First-principles data

| compound | space group | method | result |
|---|---|---|---|
| tetragonal BiOI | - | RPBE+D3 | C$_{33}$ 25.75 GPa; C$_{44}$ 11.63 GPa; Poisson's ratio from the Hill-averaged bulk and shear moduli 0.245 |
| Li8GeO6 | P63cm | DFT (LDA) | C$_{33}$ 158.2 GPa; C$_{44}$ 64.46 GPa; Poisson's ratio from the Hill-averaged bulk and shear moduli 0.229; longitudinal wave speed c$_{L}$ in a polycrystal 7.643 km s⁻¹; S-wave velocity of the polycrystalline material 4.530 km s⁻¹; Debye temperature from elastic constants 723.5 K |